Simulation summary

We ran r2SCAN on a Ga atom (neighbours O at 1.84, 1.85, 1.89 and 1.99 Å; nearest metal Ga at 2.69 Å; 2.05 Å from the defect) at an O vacancy holding one H (charge 0; as H on metal; the missing O was bonded to 3 Ga; nearest metals Ga at 1.8 Å, Ga at 2.0 Å, Ga at 2.1 Å, Ga at 3.2 Å and Ga at 3.4 Å) in Ga₂O₃ in the amorphous state (remark: not checked against measurements; a learned potential made the glass; this method's Ga and In couplings were 30 to 70% too small in two measured radicals; the isotropic part lacks core polarization; this form is never the stable one in HSE06) and found that its Fermi contact term of the ⁶⁹Ga nucleus is 508 MHz, its ⁶⁹Ga principal HFCC (smallest in magnitude) is 478 MHz, its ⁶⁹Ga HFC tensor principal value of intermediate magnitude is 486 MHz and its gallium-69 principal hyperfine parameter A of largest magnitude is 561 MHz.